Simulation summary

* Rh(100) with a 1,5-cyclooctadiene adlayer, 1.16 nm² cell, cod: 1,5-cyclooctadiene: optB88-vdW//rev-vdW-DF2 (remark: not checked against measurements) average E_ads at 0.9 adsorbates/nm², negative for exothermic adsorption -2.28 eV, average E_ads at 1.7 adsorbates/nm², negative for exothermic adsorption -2.27 eV, average E_ads at 3.4 adsorbates/nm², negative for exothermic adsorption -1.92 eV
* an adlayer of NO on Al/Ru-terminated RuAl(110), 1.01 nm² cell: rev-vdW-DF2 (remark: not checked against measurements) average E_ads at 1.0 adsorbates/nm², negative for exothermic adsorption -2.85 eV, average E_ads at 3.9 adsorbates/nm², negative for exothermic adsorption -2.97 eV, average E_ads at 5.9 adsorbates/nm², negative for exothermic adsorption -2.94 eV, average E_ads at 7.9 adsorbates/nm², negative for exothermic adsorption -2.91 eV, average E_ads at 8.9 adsorbates/nm², negative for exothermic adsorption -2.67 eV, average E_ads at 11.8 adsorbates/nm², negative for exothermic adsorption -2.20 eV